Simulation summary

* dried amorphous SiO2, with strained, exposed Si and 1.4 free OH per nm², surface O atom (bonded to 2 Si, and to Ta of the adsorbate; 0.3 Å below the adsorbate-free surface's top heavy atom) beside intact adsorbed Ta(NMe2)5, coverage 0.69 per nm²: PBEsol ΔSCF on r2SCAN+rVV10 geometries (remark: its lab check passed, but had no case like this; one small patch, and a learned potential made the glass; the surface is metastable, as it has a lower form; at best metastable, as a reacted form is lower) O 1s BE (vs. E$_{vac}$ of the adsorbate-free surface, one-point calibration to experiment) 537.45 eV, oxygen 1s core-electron binding energy shift (ΔCEBE) from the same level in the substrate -0.72 eV
* bare monoclinic-phase HfO$_2$ (-111) substrate, surface O atom (bonded to 2 Hf, and to Zr of the adsorbate; 0.1 Å above the adsorbate-free surface's top heavy atom) beside intact adsorbed ZrCp(NMe2)3, coverage 0.76 per nm²: r2SCAN ΔSCF on r2SCAN+rVV10 geometries (remark: its lab check passed, but had no case like this) O 1s BE (vs. E$_{vac}$ of the adsorbate-free surface, one-point calibration to experiment) 534.76 eV, oxygen 1s core-electron binding energy shift (ΔCEBE) from the same level in the substrate -0.72 eV, ΔBE_initial(O 1s) vs. substrate peak -0.63 eV, O 1s core-level shift from the substrate line (final-state part only) -0.09 eV